DFT results

Formula & Case & Method & Remark & log10 of the ratio of the uptake rate on Mo(110) to that on Si$_{3}$N$_{4}$ at 250 °C & log10 of the ratio of the uptake rate on Mo(110) to that on Si$_{3}$N$_{4}$ at 400 °C & log10 of the ratio of the uptake rate on Mo(110) to that on Si$_{3}$N$_{4}$ at 550 °C \\
\hline
bare Mo(110) versus amorphous Si$_{3}$N$_{4}$ with 4.3 NH$_{2}$ and 4.3 NH per nm² & initial uptake of MoCl5 after the inhibitor N,N-dimethylaniline (100 Pa; a layer with a one-molecule gap in each cell wherever it stays), precursor partial pressure 10 Pa & transition-state theory on optB88-vdW//r2SCAN+rVV10 (no better than guessing on published processes) & r2SCAN+rVV10 missed its lab check on sticking probabilities; first steps on ideal surfaces, not a film's selectivity; one patch of a glass that a learned potential made; the slab has a lower form; this approach missed its lab check on selectivity; uptake on Mo(110) may be too high; uptake on Si3N4 may be too high & 0.0 & 0.0 & 0.4 \\